First-principles data

RbPu3O9 [P-1]; r²SCAN+U; calculated width of the forbidden gap in the insulating spin sub-band 1.95 eV
EuYbInS$_{4}$ (europium ytterbium indium sulfide) [Pnma, orthorhombic]; r²SCAN+rVV10; calculated width of the forbidden gap in the insulating spin sub-band 2.61 eV
Rb$_{7}$N$_{12}$Se [R$\bar{3}$, rhombohedral]; r2SCAN meta-GGA; calculated width of the forbidden gap in the insulating spin sub-band 2.22 eV
CsPbFe$_{2}$Cl$_{8}$ (cesium lead iron chloride) [P$\bar{1}$, triclinic]; r²SCAN+U+rVV10; calculated width of the forbidden gap in the insulating spin sub-band 4.68 eV
Ba2FeO4 [I4/mmm]; r²SCAN+U; calculated width of the forbidden gap in the insulating spin sub-band 1.48 eV
Ag$_{3}$Cr$_{2}$TiSe$_{6}$ (silver chromium titanium selenide) [C2/m, monoclinic]; r2SCAN meta-GGA; calculated width of the forbidden gap in the insulating spin sub-band 0.81 eV
Eu2O2Br [C2/m]; r2SCAN meta-GGA; calculated width of the forbidden gap in the insulating spin sub-band 4.33 eV
Ce$_{5}$Cr$_{2}$S$_{12}$ (cerium chromium sulfide) [C2/m, monoclinic]; r2SCAN meta-GGA; calculated width of the forbidden gap in the insulating spin sub-band 1.21 eV
triclinic AgMnF5 [P-1, #2]; r²SCAN+U; calculated width of the forbidden gap in the insulating spin sub-band 3.26 eV
Rb2MgV3F12 [C2/m]; r²SCAN+U; calculated width of the forbidden gap in the insulating spin sub-band 6.51 eV
BiMgMn$_{2}$O$_{6}$ (bismuth magnesium manganese oxide) [R3, rhombohedral]; r²SCAN+U; calculated width of the forbidden gap in the insulating spin sub-band 3.04 eV
Ag$_{3}$Ni$_{2}$RhO$_{6}$ (silver nickel rhodium oxide) [C2/m, monoclinic]; r²SCAN+U; calculated width of the forbidden gap in the insulating spin sub-band 1.46 eV
Zn4CrSe5 [Cm]; r2SCAN meta-GGA; calculated width of the forbidden gap in the insulating spin sub-band 2.40 eV
Y3Os2O10 [P-1]; r2SCAN meta-GGA; calculated width of the forbidden gap in the insulating spin sub-band 0.57 eV
CsLiAm$_{2}$O$_{4}$ (cesium lithium americium oxide) [Cmcm, orthorhombic]; r2SCAN meta-GGA; calculated width of the forbidden gap in the insulating spin sub-band 4.40 eV
Ca$_{2}$CdOsO$_{6}$ (calcium cadmium osmium oxide) [R3, rhombohedral]; r2SCAN meta-GGA; calculated width of the forbidden gap in the insulating spin sub-band 2.34 eV
YCu3Ti4O12 [Im-3]; r²SCAN+U; calculated width of the forbidden gap in the insulating spin sub-band 2.09 eV
BaY(BO$_{3}$)$_{2}$ [C2/c, monoclinic]; r2SCAN meta-GGA; calculated width of the forbidden gap in the insulating spin sub-band 6.08 eV
SrCa7Mn6Ti2O22 [P1]; r²SCAN+U; calculated width of the forbidden gap in the insulating spin sub-band 1.55 eV
RbAgScBr6 [P312]; r²SCAN+rVV10; calculated width of the forbidden gap in the insulating spin sub-band 3.08 eV
4H-BaCrO3 [P63/mmc]; r²SCAN+U; calculated width of the forbidden gap in the insulating spin sub-band 2.66 eV
Ba$_{7}$Ru$_{4}$O$_{15}$Cl$_{2}$ [R$\bar{3}$m, rhombohedral]; r2SCAN meta-GGA; calculated width of the forbidden gap in the insulating spin sub-band 0.87 eV
CoU$_{2}$S$_{5}$ (cobalt uranium sulfide) [C2/c, monoclinic]; r2SCAN meta-GGA; calculated width of the forbidden gap in the insulating spin sub-band 1.48 eV
Co3S8 [R-3]; r2SCAN meta-GGA; calculated width of the forbidden gap in the insulating spin sub-band 0.96 eV